- gas-phase protolysis MoH2(EtCp)2 + HCl → MoH2(EtCp)Cl + EtCpH, EtCpH: 1-ethylcyclopentadiene: ωB97X-D3(BJ) Mo-C distance (reacting bond in the first reactant) 2.22 Å, Mo-C Mayer bond order (reacting bond in the first reactant) 2.37, Hirshfeld charge on the Mo in the first reactant 0.35 e, H-Cl distance (reacting bond in the second reactant) 1.28 Å, H-Cl Mayer bond order (reacting bond in the second reactant) 0.99